* B16BeNi7O48Sn8 [R-3, #148], temperature: 300: PET-OMat, anharmonic (SCPH), static frequency at 300 K, on a structure that the potential relaxed and DFT didn't static frequency of the lowest Γ-point optical phonon at room temperature from SCPH with a machine-learned potential -121 1/cm
* Al2Ba6O10 [I4/m, #87], temperature: 300: PET-MAD, anharmonic (SCPH), static frequency at 300 K, on a structure that the potential relaxed and DFT didn't static frequency of the lowest Γ-point optical phonon at room temperature from SCPH with a machine-learned potential 27 1/cm